With optB88-vdW on rev-vdW-DF2 geometries, we obtain for an ordered monolayer of the phosphonic acid C4H11O3P (R-PO(OH)2 → RPO3* + H2, R = butyl) on bare Co(0001) (remark: this kind of calculation missed its lab check) a surface density that minimises the energy per adsorbed molecule (3.17, 3.81 and 4.76 compared) of 4.76 molecules/nm².

Calculations on the reaction C-H* + RuO4 → C-(RuO4·H)* at a full inhibitor layer of HCOOH (bound by HCOOH + OH* → CHO2* + H2O; 1.4 per nm²) on SiOCH model surface of methylated a-SiO2 (2.8 Si-CH3/nm², 1.4 OH/nm²) (1.45 nm² cell, gas at 10 Pa) with transition-state theory on HSE06-D3(BJ)//r2SCAN+rVV10 (remark: not checked against measurements; one patch of a glass that a learned potential made; the slab may have a lower form; with estimated vibrations) yield a log10(r_net / s⁻¹) per site at 150 °C, competing reactions neglected of -7.4, a log10(r_net / s⁻¹) per site at 250 °C, competing reactions neglected of -6.0 and a log10(r_net / s⁻¹) per site at 350 °C, competing reactions neglected of -5.0.

With optB88-vdW//r2SCAN+rVV10, we obtain for tricarbonyl(1,3-cyclohexadiene)ruthenium adsorbed on a full inhibitor layer of aniline (bound by aniline → C6H6N* + ½ H2; 1.9 per nm²) on clean Ru(0001) (1.57 nm² cell) (remark: not checked against measurements) a molecular adsorption energy, E(surface + molecule) − E(surface) − E(molecule) of -0.96 eV.

Calculations on the elementary step AlH2Br* + * → AlH2* + Br* on Mo(110) with optB88-vdW//rev-vdW-DF2 (remark: the same calculation in rev-vdW-DF2 missed its lab check; only an estimate, as no saddle converged) yield a forward barrier Ea,fwd, referenced to the adsorbed reactant of 0.22 eV and a transition-state level on the energy profile, with the gas-phase reactant as zero of -2.83 eV.

Calculations on bond scission in a free Ni(CO)3(PH3) molecule to form Ni(CO)2(PH3) and CO with ωB97M-V//ωB97X-D3(BJ) (remark: not checked against measurements) yield a ΔE_diss(0 K) of 1.05 eV.

With PBEsol ΔSCF on r2SCAN+rVV10 geometries, we obtain for a C atom (bonded to 2 O and C) of intact adsorbed tBuCOOH on hydroxylated monoclinic HfO2(-111), with 2.3 terminal OH and 2.3 bridging OH per nm² (coverage 0.76 per nm²) (remark: not checked against measurements; at best metastable, as a reacted form is lower; less sure, as electrons probably drifted into a level that the hole pulls down) a core-level C 1s binding-energy shift (relative to C bonded to 2 O and C in gaseous tBuCOOH) of -0.79 eV.

With r2SCAN with a full core hole, we obtain for an O atom (neighbours In at 2.14 Å (which has 6 O), In at 2.20 Å (5 O), In at 2.21 Å (6 O)) in amorphous 5:1:6 indium-gallium-zinc oxide (defect-free, quenched sample 2, 1 eV broadening, energy scale calibrated to ZnO's measured peak) (remark: not checked against measurements; a learned potential made the glass) a cross section at the 1st of 2 maxima in the O K-edge NEXAFS spectrum of 1.03 Mb and an O K-edge XANES peak height (absolute cross section, 2nd of 2 peaks) of 1.01 Mb.

Calculations on Ru at the Sc position (Ru_Sc) in ordered Sc0.125Al0.875N in Cm (an ordered alloy) with r2SCAN yield a minimum Ru–N interatomic distance in charge state 0 of 2.00 angstrom, an off-center displacement of Ru (charge state 0) of 0.18 angstrom, a minimum Ru–N interatomic distance in charge state -2 of 2.13 angstrom and an off-center displacement of Ru (charge state -2) of 0.38 angstrom.